Calculated properties

1. SrRuO3 in Imma, orthorhombic, fluorine replacing oxygen (5-fold site), 1 in every 18 substituted: WC density of states within about 0.4 eV of the Fermi level 0.543 states/eV per atom, spin polarisation near the Fermi level -20.43 %, net spin moment of the cell 9.8 μB, largest spin moment on one atom 1.198 μB
2. BaSc2B2O7 in R32, rhombohedral: DFT-PBE bulk modulus 69 GPa
3. Li2CuO2 in Immm, orthorhombic, (010) surface, thickness t = 7.4 Å: DFT-PBE (remark: doubtful) surface energy 0.6 J/m2
4. CaZrSb2 in R-3m, rhombohedral, (11-20) surface, thickness t = 4.2 Å: DFT-PBE mean distance to the nearest neighbour 2.898 Å, distance between the film's outermost nuclei 2.630 Å, shortest distance between two atoms 2.818 Å
5. rutile SnO2 in P42/mnm, tetragonal, (001) surface, thickness t = 8.1 Å: DFT-PBEsol calculated smallest direct gap 0.441 eV [observed: bulk SnO2 (rutile, P42/mnm): band gap = 3.5 eV]
6. AgCuCl2 in P3m1, trigonal, (11-20) surface, thickness t = 7.9 Å: DFT-PBE ionization potential 5.5 eV
7. TiMoN2 in P3m1, trigonal: r²SCAN+rVV10 density of states within about 0.4 eV of the Fermi level 0.491 states/eV per atom
8. LaYAl6 in P-6m2, hexagonal, (11-20) surface, thickness t = 12.9 Å: DFT-PBEsol mean distance to the nearest neighbour 2.825 Å, distance between the film's outermost nuclei 12.28 Å, shortest distance between two atoms 2.712 Å